First-principles data

compound  case  method  remark  TS energy (relative to the isolated molecule and bare glass) [eV]  energy barrier relative to the most stable pre-reaction complex at the bond [eV]
SiOCN glass (H atomic fraction 11%, model stoichiometry Si40O40N18C10H14)  reaction Si-O + CH3OH → Si-OCH3 + H-O of one molecule with one Si-O bond, average of 3 typical bonds  PBE0-D3(BJ) on r2SCAN+rVV10 geometries  barely checked against measurements; the glass is a bond-switching model; probably about 0.2 eV too low, to judge by coupled cluster on molecules; at some sites the attacked bond doesn't fully break; at some sites a higher saddle may lie on the way  2.26  2.83